Compound, Case, Theory, Remark, Core-level Ti 2p3/2 binding-energy shift (relative to the substrate's own line) [eV], Final-state (screening) part of the Ti 2p3/2 shift (relative to the substrate's own line) [eV]
"TiO2(001) (anatase, hydroxylated, terminal OH at 4.7 nm⁻²)", "Ti atom (bonded to 4 Cl, and to O of the surface) of intact adsorbed TiCl4, adsorbate coverage of 0.78 per nm²", r²SCAN ΔSCF on r²SCAN+rVV10 geometries, "its lab check passed, but had no case like this; the real surface's full reconstruction is left out; a bond of the surface opens; less sure, as electrons probably drifted into a level that the hole pulls down; less sure for a transition metal in a compound", 0.12, 0.22